{"formula": "TlHf2Te4", "sg": "P-3m1, trigonal", "case": "spin polarisation off", "xc": "r2SCAN+rVV10", "atomic volume [A^3/atom]": 30}
{"formula": "Be-doped (10^17.5 cm⁻³) CuGaSe2 alloyed with 40% CuGaS2 and grown at 950 °C with an anion share of 1 and a Cu share of 1", "xc": "VASP (PBEsol)", "log₁₀ of the hole density in cm⁻³": 21.01, "decimal logarithm of the solubility in atoms per cubic centimetre": 20.84, "supersaturation of the dopant [eV]": -0.817}
{"formula": "KNaMoO4", "sg": "C2/m, monoclinic", "xc": "G0W0 from r2SCAN (with r2SCAN's spin-orbit coupling added)", "calculated E_g^dir (G0W0+SOC) [eV]": 7.48, "calculated G0W0+SOC direct–fundamental gap difference [eV]": 0.17}
{"formula": "ZrReGe", "sg": "P-62m, hexagonal", "case": "(11-21) surface plane", "xc": "RPBE", "energy of nitrogen adsorption with the revised Perdew–Burke–Ernzerhof (RPBE) functional [eV]": -1.78}
{"formula": "LaThRu4", "sg": "P-3m1", "xc": "DFT-PBE", "crystal density [g cm⁻³]": 11.32, "cohesive energy [eV per atom]": 6.47, "density of states at the Fermi energy [per eV per atom]": 1.08}
{"formula": "InSe:Cd,Te ([Cd] = 10^17.35 cm⁻³, [Te] = 10^20.5 cm⁻³) grown at 650 °C with anion share 0.71", "xc": "Our DFT code (r2SCAN)", "log₁₀ of the hole density in cm⁻³": 17.23, "base-10 logarithm of the compensating charge per cubic centimeter": 15.79, "decimal logarithm of the solubility in atoms per cubic centimetre": 18.29, "supersaturation of the dopant [eV]": -0.167}
{"formula": "LaIrZnGeSb", "sg": "P4/nmm, tetragonal", "case": "(112) surface plane", "xc": "DFT (r2SCAN)", "work function φ [eV]": 3.9}
{"formula": "potassium tetrafluoroaurate", "sg": "I4/mcm, tetragonal", "xc": "DFT (r2SCAN)", "E_f [eV per atom]": -2.0}